DFT results

Task: estimate the OFR2 result for Cu4Cd2TiSnSe4Te4 (Amm2) (remark: doubtful: the gap is so narrow that the bands may be inverted).
Answer: conduction-band effective mass 0.08 m_e

Q: What does r²SCAN+D4 give for CdZn2SSe2 (I-4m2)?
A: The conduction-band effective mass is 0.14 m_e.

Q: What does hybrid DFT (HSE06) give for Sr2Pb4I11Br (Pm)?
A: The conduction-band effective mass is 0.38 m_e.

Task: estimate the HLE17 result for CsKCd2P2 (P-3m1).
Answer: conduction-band effective mass 0.09 m_e

Q: What does SCAN give for K2C4N4IBr (C2/m)?
A: The conduction-band effective mass is 1.38 m_e.

Task: estimate the DFT (r2SCAN) result for Li4SiGeS6 (Cm).
Answer: conduction-band effective mass 0.49 m_e

Q: What does HSE06+D3(BJ) give for GeBiTe3 (P-31m) (remark: doubtful)?
A: The conduction-band effective mass is 0.19 m_e.

Q: What does DFT-PBEsol give for Ca2MgO3 (P-3m1)?
A: The conduction-band effective mass is 0.66 m_e.